Calculated properties

formula & space group & system & theory & remark & surface energy σ [J/m^2] \\
\hline
RhPd$_{8}$ & No. 139 & (110)-oriented surface, 17.4 Å thick film & vdW-DF2 & doubtful: it includes the strain energy of another functional's geometry & 1.08 \\
CaPtZnAl$_{2}$ & No. 107 & (100)-oriented surface, 8.2 Å thick film & SevenNet-l3i5 (machine-learned potential) & - & 0.92 \\
SrIn$_{2}$N$_{2}$ & No. 194 & (11-20)-oriented surface, 5.2 Å thick film & DFT (PBEsol) & - & 1.27 \\
BaAg$_{2}$GeS$_{4}$ & No. 23 & (001)-oriented surface, 15.9 Å thick film & HSE06 hybrid DFT & - & 0.27 \\